Calculated properties

According to PBEsol, Sr4TeS3 in Pm-3m has a calculated band gap of 2.00 eV.

At the HISS+SOC level, Ga2Y2Mg(100) surface in P4/mbm (7.3 Å film) shows a calculated band gap of 0.00 eV.